Computed values

1. LiCa2BiTi4O12 in I4/mmm, at 4 GPa: TASK calculated direct gap E_g,dir 2.980 eV
2. ordered Sr0.5Ca0.5O in R-3m, at 2 GPa: HSE06@PBE calculated direct gap E_g,dir 5.450 eV
3. Ga3Al2P4As in Cm, under uniaxial strain of +1% in the [001] direction: HSE06@PBE calculated direct gap E_g,dir 2.547 eV
4. NaInClI in P4/mmm: HSE06@PBE calculated direct gap E_g,dir 1.247 eV
5. Si3Ge2Sn in Imm2, biaxially strained by +0.5% in the (001) plane: HSE06@PBE calculated direct gap E_g,dir 0.764 eV
6. Mo4S5Se3 in Pm, -1.6% biaxial strain in the (001) plane: GFN1-xTB (tight binding) (remark: doubtful: it relaxed to a cell whose proportions differ from the given one's by over 8%) calculated direct gap E_g,dir 1.280 eV
7. AgMn2InTe4 in I-42m: DFT-PBEsol calculated direct gap E_g,dir 1.164 eV
8. AlNbO4 in P21: DFT-PBE calculated direct gap E_g,dir 3.475 eV